Computed values

Calculations on the BaB$_2$Se$_6$(001)/Si(111) heterointerface, fit 4 with r2SCAN+rVV10 with HSE06 band edges yield a valence-band edge of the film above that of the substrate of -0.495 eV and a conduction-band edge of the film above that of the substrate of 0.980 eV.

With r2SCAN with HSE06 band edges, we obtain for NiSi$_2$ deposited on GaAs(001) (remark: this method failed a lab check: a barrier's change between two contacts on one III–V crystal; this method failed a lab check: a barrier's change between two nitrides or other such compounds on Si or Ge) an n-type Schottky barrier height of 0.902 eV and a p-type Schottky barrier height of 0.324 eV.

Calculations on the (010) face of Mg$_3$Se$_2$S (Cc, #9) with DFT (r2SCAN) yield an E$_{surf}$ of 0.58 J m-2.

Calculations on the monolayer GeSe/Cd(0001) interface with r2SCAN+rVV10 yield an unrelaxed work of adhesion of 0.540 J m-2, a vertical separation d$_z$ at the interface of 3.19 Å, a WF of the contact of 3.90 eV and a sheet-induced vacuum level shift of 0.160 eV.

With r2SCAN+rVV10, we obtain for Pm-3m PrMg(100) on Fm-3m PbSe(100) a shortest nearest-neighbor distance across the interface of 2.87 Å and a dipole-induced potential shift at the interface of -1.43 eV.

Calculations on F-43m AlAs(100) on Pnnm Bi2O2S(110) with r2SCAN+rVV10 yield an interfacial work of separation of 0.903 J m-2, a shortest nearest-neighbor distance across the interface of 1.76 Å and a dipole-induced potential shift at the interface of 2.36 eV.

With r2SCAN+rVV10, we obtain for K₂PtCl₆(111) [Fm-3m]/MoTe₂(0001) [P6₃/mmc] an interfacial work of separation of 0.269 J m-2, a shortest nearest-neighbor distance across the interface of 3.76 Å and a dipole-induced potential shift at the interface of 0.176 eV.

With r2SCAN+rVV10, we obtain for SrCO$_3$(100) on top of rhombohedral Ga$_2$O$_3$(0001) an interfacial work of separation of 1.03 J m-2, a shortest nearest-neighbor distance across the interface of 2.06 Å and a dipole-induced potential shift at the interface of -0.128 eV.

With r2SCAN+rVV10, we obtain for In(101) on top of CuSe$_2$(010), fit 2 an interfacial work of separation of 1.19 J m-2, a shortest nearest-neighbor distance across the interface of 2.55 Å and a contact potential difference Φ(film) − Φ(substrate) of -1.20 eV.

Calculations on CdAs$_2$(100) with a ScRh$_3$(111) overlayer with r2SCAN+rVV10 with HSE06 band edges (remark: this method failed a lab check: a barrier's change between two metals on one substrate) yield an n-type Schottky barrier height of 0.0869 eV and a p-type Schottky barrier height of 0.822 eV.

With r2SCAN+rVV10, we obtain for RhSi(110) on top of AlInAs$_2$(112) [zincblende (110)] (remark: this method failed a lab check: work of separation) an interfacial work of separation of 1.35 J m-2.

Calculations on the PbBrF(001)/Ge(100) heterointerface with r2SCAN+rVV10 with HSE06 band edges yield a valence-band edge of the film above that of the substrate of -2.48 eV and a conduction-band edge of the film above that of the substrate of 0.115 eV.

With r2SCAN+rVV10, we obtain for P6/mmm LaGa2(10-12) on P4/mmm BaNb7O9(001) an interfacial work of separation of 2.03 J m-2, a shortest nearest-neighbor distance across the interface of 2.47 Å and a contact potential difference Φ(film) − Φ(substrate) of -0.341 eV.

Calculations on Si$_2$N$_2$O(010) with a Mo$_3$B$_2$(110) overlayer with r2SCAN+rVV10 with HSE06 band edges (remark: this method failed a lab check: a barrier's change between two metals on one substrate) yield an n-type Schottky barrier height of 3.70 eV and a p-type Schottky barrier height of 2.95 eV.

Calculations on P63/mmc WS2(0001) on P63mc Al4SiC4(10-10) with r2SCAN+rVV10 yield an interfacial work of separation of 0.742 J m-2, a shortest nearest-neighbor distance across the interface of 1.81 Å and a dipole-induced potential shift at the interface of 0.749 eV.

With r2SCAN+rVV10, we obtain for HgF$_2$(100) on top of CaO(100), fit 2 an interfacial work of separation of 1.43 J m-2, a shortest nearest-neighbor distance across the interface of 2.19 Å and a dipole-induced potential shift at the interface of 2.81 eV.

With r2SCAN+rVV10, we obtain for Cu$_6$InGe (P$\bar{6}$m2, #187) a bulk modulus B$_0$ of 140 GPa.

With r2SCAN+rVV10, we obtain for Co$_2$AlSi$_2$(0001) on top of ZnGeO$_3$(0001) a shortest nearest-neighbor distance across the interface of 1.80 Å and a dipole-induced potential shift at the interface of 0.949 eV.

With r2SCAN+rVV10, we obtain for BiTaO$_4$(110) on top of monoclinic BiVO$_4$(110) an interfacial work of separation of 0.906 J m-2, a shortest nearest-neighbor distance across the interface of 2.08 Å and a dipole-induced potential shift at the interface of 0.477 eV.

Calculations on Nb(100) on top of CaSe(100) with r2SCAN+rVV10 (remark: this method failed a lab check: work of separation) yield an interfacial work of separation of 1.18 J m-2.

Calculations on Ag$_4$SiO$_4$(110) with a Cr$_3$C(010) overlayer with r2SCAN+rVV10 with HSE06 band edges (remark: this method failed a lab check: a barrier's change between two metals on one substrate) yield an n-type Schottky barrier height of 0.147 eV and a p-type Schottky barrier height of 1.65 eV.

Calculations on MgB$_2$(0001) on top of rhombohedral InSe(0001) with r2SCAN+rVV10 yield a shortest nearest-neighbor distance across the interface of 2.44 Å and a dipole-induced potential shift at the interface of -1.01 eV.

Calculations on PbI$_2$/WSeTe bilayer with r2SCAN+rVV10 yield an E$_b$ of 11.9 meV Å⁻², an interfacial distance of 3.85 Å and an interface dipole (ID) of -0.0108 eV.

Calculations on Pb$_2$O$_3$(10$\bar{1}$) on top of BaSnO$_3$(110) with r2SCAN+rVV10 yield an interfacial work of separation of 1.64 J m-2, a shortest nearest-neighbor distance across the interface of 2.14 Å and a dipole-induced potential shift at the interface of -0.369 eV.

With r2SCAN+rVV10, we obtain for CoAl$_2$O$_4$(110) on top of AlGaAs$_2$(112) [zincblende (110)] an interfacial work of separation of 1.51 J m-2, a shortest nearest-neighbor distance across the interface of 1.79 Å and a dipole-induced potential shift at the interface of -0.343 eV.

With DFT (r2SCAN), we obtain for Li$_2$ScZn$_4$ (I4/mmm, #139) a magnetic moment per atom of 0.00 μB per atom.

Calculations on Al$_4$C$_3$(0001) with a Hf(0001) overlayer with r2SCAN+rVV10 with HSE06 band edges (remark: this method failed a lab check: a barrier's change between two metals on one substrate) yield an n-type Schottky barrier height of 1.12 eV and a p-type Schottky barrier height of 1.02 eV.

Calculations on Ag deposited on ZnS(110) with DFT (r2SCAN) yield an interfacial energy of 1.04 J m-2.

With r2SCAN+rVV10, we obtain for P63/m LaBr3(10-10) on P6322 BaAl2O4(0001) an interfacial work of separation of 0.650 J m-2, a shortest nearest-neighbor distance across the interface of 2.12 Å and a dipole-induced potential shift at the interface of 1.58 eV.

Calculations on the SrTa$_2$O$_6$(100)/GaAs(110) heterointerface with r2SCAN+rVV10 with HSE06 band edges yield a valence-band edge of the film above that of the substrate of -4.72 eV and a conduction-band edge of the film above that of the substrate of -1.22 eV.

Calculations on Zn$_2$V$_2$O$_7$(111) on top of MgCN$_2$(11$\bar{2}$0), fit 2 with r2SCAN+rVV10 yield an interfacial work of separation of 0.956 J m-2, a shortest nearest-neighbor distance across the interface of 2.00 Å and a dipole-induced potential shift at the interface of 1.10 eV.

With DFT (r2SCAN), we obtain for OsPt on amorphous ZrO2 (remark: a learned potential made the glass) a vacuum WF of the gate electrode with the dielectric removed of 5.11 eV and an unrelaxed W$_{sep}$ of 1.89 J m-2.